DFT (PBEsol) gives As6Cu6Hf2Ta (P-31m, trigonal) (-3% equibiaxial strain in (11-20)) a density of states N(E) averaged over approximately EF ± 0.4 eV of 0.375 states/eV per atom, an energy difference ΔE with respect to the unstrained lattice of 16.82 meV per atom and a mean in-plane stress (negative in compression) of -5.596 GPa. r2SCAN meta-GGA gives Cr3N4Nb4W (Amm2, orthorhombic) (uniaxial [100] strain of +1%, laterally clamped) a density of states N(E) averaged over approximately EF ± 0.4 eV of 0.357 states/eV per atom, an energy difference ΔE with respect to the unstrained lattice of 2.064 meV per atom and a uniaxial stress (+ tensile, − compressive) of 5.625 GPa. BEEF-vdW gives Mo3Ta5 (P4/mmm, tetragonal) a density of states N(E) averaged over approximately EF ± 0.4 eV of 0.930 states/eV per atom. DFT (PBEsol) predicts that Ni2Fe2Co2Pd (Cm) (R3m order with 25% unlike pairs) has a density of states N(E) averaged over approximately EF ± 0.4 eV of 1.303 states/eV per atom, a spin polarization near the Fermi level of -46.30 %, a highest spin moment of any atom of 2.540 Bohr magnetons and an energy measured from that of the Pm ordering with an unlike-pair fraction of 46% of 14.72 meV per atom. OFR2 gives Cu2ScZn (P4/mmm, tetragonal) (P4/mmm ordered phase, 67% dissimilar pairs) a density of states N(E) averaged over approximately EF ± 0.4 eV of 0.666 states/eV per atom. vdW-DF2 gives Mo3Se2SnTe6 (P3m1, trigonal) a density of states N(E) averaged over approximately EF ± 0.4 eV of 0.284 states/eV per atom. MS-B86bl predicts that Mo3VS8 (P-6m2) (+0.75% biaxial strain in the (0001) plane) has a density of states N(E) averaged over approximately EF ± 0.4 eV of 0.104 states/eV per atom, a spin polarization near the Fermi level of -46.63 % and a highest spin moment of any atom of 0.977 Bohr magnetons. DFT (PBEsol) gives BCaCuPt3 (P6/mmm, hexagonal) a density of states N(E) averaged over approximately EF ± 0.4 eV of 0.267 states/eV per atom. PBEsol+SOC gives YbFe2Ge2 (I4/mmm) (no spin) a density of states N(E) averaged over approximately EF ± 0.4 eV of 1.100 states/eV per atom. DFT (PBEsol) gives Mn2CoNi9 (P4/mmm) a density of states N(E) averaged over approximately EF ± 0.4 eV of 1.146 states/eV per atom, a spin polarization near the Fermi level of -28.27 % and a highest spin moment of any atom of 3.210 Bohr magnetons. DFT (PBEsol) predicts that B6Ta5Zr (C2/m, monoclinic) (-1% equibiaxial strain in (001)) has a density of states N(E) averaged over approximately EF ± 0.4 eV of 0.209 states/eV per atom, an energy difference ΔE with respect to the unstrained lattice of 3.855 meV per atom and a mean in-plane stress (negative in compression) of -4.974 GPa. DFT (PBEsol) predicts that CrNi6Pd (P4/mmm, tetragonal) has a density of states N(E) averaged over approximately EF ± 0.4 eV of 1.539 states/eV per atom and a highest spin moment of any atom of 1.016 Bohr magnetons. r2SCAN meta-GGA predicts that La2SbS (Imma) has a density of states N(E) averaged over approximately EF ± 0.4 eV of 0.417 states/eV per atom. AM05 gives Cu2Ta (Fmmm, orthorhombic) a density of states N(E) averaged over approximately EF ± 0.4 eV of 0.740 states/eV per atom. r2SCAN meta-GGA predicts that ordered Cs0.5Rb0.5CdSb0.5P0.5 (P-3m1, trigonal) (using the CsRbZn2SbP cell parameters) has a density of states N(E) averaged over approximately EF ± 0.4 eV of 0.129 states/eV per atom. r2SCAN meta-GGA gives Al8NiTa2Ti (Pmm2, orthorhombic) a density of states N(E) averaged over approximately EF ± 0.4 eV of 0.449 states/eV per atom. OFR2 predicts that AgCu3Pd2 (I4/mmm, tetragonal) (I4/mmm ordered phase, 67% dissimilar pairs) has a density of states N(E) averaged over approximately EF ± 0.4 eV of 0.299 states/eV per atom. DFT (PBEsol) gives Co3Al2Si (P4/mmm) (spins ferromagnetic) a density of states N(E) averaged over approximately EF ± 0.4 eV of 0.524 states/eV per atom, a spin polarization near the Fermi level of 11.17 % and a highest spin moment of any atom of 0.482 Bohr magnetons. r2SCAN meta-GGA predicts that Al9Cu4Ni2 (P-3m1, trigonal) (external pressure of 10 GPa) has a density of states N(E) averaged over approximately EF ± 0.4 eV of 0.203 states/eV per atom. r2SCAN meta-GGA gives cadmium tin phosphide (CdSnP2) (Amm2, orthorhombic) a density of states N(E) averaged over approximately EF ± 0.4 eV of 0.125 states/eV per atom and a ΔE relative to the I-42d configuration of 82.12 meV per atom. r2SCAN+D3(BJ)-ATM gives C4N5S3 (P-1, triclinic) a density of states N(E) averaged over approximately EF ± 0.4 eV of 0.185 states/eV per atom. HSE06 hybrid DFT predicts that Sb3Se4 (P6_3/m, hexagonal) has a density of states N(E) averaged over approximately EF ± 0.4 eV of 0.371 states/eV per atom. TASK gives Al2Co2Ga2Mn (Fmm2, orthorhombic) a density of states N(E) averaged over approximately EF ± 0.4 eV of 0.478 states/eV per atom, a spin polarization near the Fermi level of 9.18 % and a highest spin moment of any atom of 3.375 Bohr magnetons. HSEsol gives Fe6Ge4Si2Ti (P6/mmm, hexagonal) (-1.5% [1-100] uniaxial strain) (remark: doubtful: the run may have ended in a false, metastable or unconverged electronic or spin state) a density of states N(E) averaged over approximately EF ± 0.4 eV of 0.326 states/eV per atom and a highest spin moment of any atom of 2.601 Bohr magnetons.